Calculations on non-polar orthorhombic (Pbcn) Hf0.75Zr0.25O2 with uncompensated vacancies on 3.12% of the O sites (stress-free, one quasi-random Hf24Zr8O62 cell) with r²SCAN+rVV10 yield a Bader charge of Hf (average) of 2.69 e, a Bader charge of Zr (average) of 2.52 e and a Bader charge of O (average) of -1.37 e. Calculations on atomic F adlayer on Ni/Si-terminated NiSi(111) (1.16 nm² cell) with rev-vdW-DF2 yield a work function of the adsorbate-covered surface at 0.9 per nm² of 5.10 eV, a Δq_Bader per adsorbate (mean, negative for electron gain) at 0.9 nm⁻² of -0.86 e, a work function of the adsorbate-covered surface at 2.6 per nm² of 5.47 eV, a Δq_Bader per adsorbate (mean, negative for electron gain) at 2.6 nm⁻² of -0.86 e, a work function of the adsorbate-covered surface at 5.2 per nm² of 6.00 eV and a Δq_Bader per adsorbate (mean, negative for electron gain) at 5.2 nm⁻² of -0.86 e. Calculations on an H atom (neighbours Ga at 1.57 Å (which has 3 O), In at 2.28 Å (4 O); nearest O at 2.45 and 2.66 Å) at interstitial H (charge -1; as H on metal; nearest metals Ga at 1.6 Å, In at 2.3 Å, Zn at 2.7 Å, Ga at 3.0 Å and Ga at 3.0 Å) in amorphous InGaZnO4 of low density (4.75 g/cm³) with HSE06 on r²SCAN geometries (remark: such values missed their lab check, which had only other elements; a learned potential made the glass; usually not the lowest form at this charge; includes a lasting rearrangement of the glass) yield a NQCC C_Q for ²H of 0.070 MHz and an EFG tensor asymmetry of 0.17. Calculations on an O atom (bonded to 3 In and 1 Zn; 3.04 Å from the defect) at interstitial H (charge +1; as a hydroxyl; nearest metals Zn at 2.3 Å, In at 2.6 Å, Ga at 2.7 Å, In at 2.7 Å and In at 2.9 Å) in amorphous oxide with a metal composition of In:Ga:Zn = 4:1:1 with r2SCAN meta-GGA (remark: such values missed their lab check; a learned potential made the glass; includes a lasting rearrangement of the glass) yield a ¹⁷O quadrupole coupling constant (C_Q) of -1.82 MHz and an EFG tensor asymmetry of 0.89. With r2SCAN meta-GGA, we obtain for interstitial Al in ferroelectric LiTaO3 (space group R3c) (remark: a lower state may be missing) a N_unpaired (q = +2) of 1. Calculations on BCl3 adsorbed on a-SiO2 (4.1 OH/nm²) (1.45 nm² cell) with transition-state theory on ωB97M-V//r²SCAN+rVV10 (remark: not checked against measurements; one patch of a glass that a learned potential made; the slab has a lower form) yield an Arrhenius parameter E_a of molecular desorption at 250 °C of 0.74 eV, a decadic logarithm of the molecular desorption rate constant in s⁻¹ at 150 °C of 8.4, a decadic logarithm of the molecular desorption rate constant in s⁻¹ at 250 °C of 10.1, a decadic logarithm of the molecular desorption rate constant in s⁻¹ at 350 °C of 11.3 and a decadic logarithm of the molecular desorption rate constant in s⁻¹ at 450 °C of 12.1. Calculations on gaseous [MoF5]2 with PBE0-D3(BJ) (remark: a ground state's spin is unsure) yield an E_BS − E_T (broken-symmetry singlet vs triplet) of 0.4 kJ/mol. Calculations on the (211) surface of CuAl2 (space group I4/mcm) (outer planes as cut: Al/Cu/Cu/Al at depths of 0.0/0.2/1.4/1.6 Å, axes: 6.0 × 6.0 × 4.9 Å) with r²SCAN+rVV10//rev-vdW-DF2 (remark: not checked against measurements; the surface reconstructs far from this termination) yield a work function of 4.54 eV.